Computed values

PET-OMat-S (machine-learned potential) run on cubic AlCoIrMg (F-43m) finished: ΔH_f = -0.46 eV per atom
r2SCAN+rVV10 run on HfMnIr2 (Pmmm), neutral Ir vacancy (site 1 of 2), 32-atom cell finished: average DOS within approximately ±0.4 eV of the Fermi level = 0.331 states/eV per atom, spin polarization P close to the Fermi level = -5.27 %, total spin moment per cell = 0.689 μB, maximum site-projected spin moment = 3.940 μB
BEEF-vdW run on rhombohedral EuOF, (0001)-oriented surface, 12.8 Å film finished: WF = 5.81 eV
DFT-HSE06 run on rhombohedral ordered Mg0.2Hg0.4Zn0.4Te (R3m), Hg-site Sb (SbHg) (site 1 of 2), 1 in 8 finished: calculated maximum gap around the Fermi energy = 0.704 eV, calculated gap between the highest occupied and lowest unoccupied levels = 0.000 eV
DFT-r2SCAN run on orthorhombic Cu2GeSe3 (Imm2), Se-site S (SSe) (next to 3 Cu and 1 Ge), 1 in 15 finished: energy of substitution = -0.28 eV
DFT-r2SCAN run on orthorhombic CoZrSi (Pnma), (010)-oriented surface, 3.8 Å film finished: γ_surf = 2.47 J m-2
DFT-r2SCAN run on Sc2InN3 (P4/nmm), (100) surface, 4.8 Å film finished: γ_surf = 2.79 J m-2
HISS run on hexagonal CoFeSi (P-62m), (10-10)-oriented surface, 20.3 Å film finished: net magnetization = 1.26 Bohr magnetons per atom
DFT-r2SCAN run on padmaite (BiPdSe), (001)-oriented surface, 12.8 Å film finished: γ_surf = 0.50 J m-2
DFT-r2SCAN run on orthorhombic VNbO5 (Pmn21), Nb-site Mo (Mo_Nb), 25% Mo finished: total spin moment per cell = 1 μB
DFT (LDA) run on Ti4SnBiN2 (P-6m2), (11-20) surface, 8.0 Å film finished: WF = 4.04 eV
DFT-PBEsol run on tetragonal Rh2SrSiAs (I4mm) finished: volume = 17.9 Å^3/atom
DFT-PBEsol run on orthorhombic AlCr (Imma) finished: volume = 12.9 Å^3/atom
r2SCAN+SOC run on orthorhombic Pd3La3Ge (Imm2), (010)-oriented surface, 4.3 Å film finished: WF = 3.05 eV
DFT-PBEsol run on hexagonal AlAu5 (P-62m), neutral Al-on-Au antisite defect (AlAu) (next to 2 Al and 10 Au), 36-atom cell, Au-rich (remark: doubtful) finished: ΔE_f = 0.01 eV
rev-vdW-DF2 run on tetragonal Pd6PtCr (P4/mmm), Pt-site Ga (GaPt), 1 in 4 (remark: doubtful: it includes the strain energy of another functional's geometry) finished: energy of substitution = -1.66 eV
SevenNet-0+D3(BJ) (machine-learned potential) run on monoclinic ZrCu2Na2S4 (C2/m), (001)-oriented surface, 19.5 Å film finished: γ_surf = 0.50 J m-2
DFT-HSE06 run on Al6PAsSb4 (P1), neutral Sb-on-As antisite, 48-atom cell, from the pure elements (remark: doubtful: it includes the strain energy of another functional's geometry) finished: ΔE_f = 0.65 eV
DFT-r2SCAN run on monoclinic W2Ti2C3 (C2/m), (001)-oriented surface, 10.3 Å film finished: average DOS within approximately ±0.2 eV of the Fermi level = 0.440 states/eV per atom
DFT (LDA) run on tetragonal ordered Cd0.2Hg0.4Zn0.4Se (I-4m2), (100)-oriented surface, 4.2 Å film (remark: doubtful: it includes the strain energy of another functional's geometry) finished: γ_surf = 0.33 J m-2
DFT-HSE06 run on monoclinic ordered In0.375Ga0.375Al0.25As (Cm), Al-site Er (ErAl) (site 1 of 2), 1 in 6 finished: calculated maximum gap around the Fermi energy = 0.684 eV, calculated gap between the highest occupied and lowest unoccupied levels = 0.684 eV, total spin moment per cell = 3 μB, maximum site-projected spin moment = 3.010 μB
DFT-HSE06 run on Ba2SiO4 (P21/m), (010) surface, 5.7 Å film finished: avg. NN distance r_NN = 1.891 Å, vertical distance between the film's topmost and bottommost nuclei = 4.252 Å, shortest nearest-neighbor distance = 1.622 Å
r2SCAN+D3(BJ) run on 1T-TiTe2 (P-3m1), Ga substituting for Ti, 1 in 9 finished: average DOS within approximately ±0.4 eV of the Fermi level = 0.452 states/eV per atom
DFT-HSE06 run on rhombohedral Al2Ga2Rh3 (R-3m), (0001)-oriented surface, 6.7 Å film (remark: doubtful: it includes the strain energy of another functional's geometry) finished: γ_surf = 1.30 J m-2